Simulation summary

Crystal, Space group, Case, Theory, Typical distance from P to the nearest P [Å], Typical distance from P to the nearest Al [Å], Typical distance from P to the nearest Ru [Å], Typical distance from Al to the nearest Al [Å], Typical distance from Al to the nearest Ru [Å], Typical distance from Ru to the nearest Ru [Å]
RuAl, "Pm-3m, cubic", "random substitution of aluminum by phosphorus, 2.8 per 100 lattice sites, or 6% of the Al sites", GGA-PBEsol, 4.62, 2.98, 2.45, 2.91, 2.56, 2.95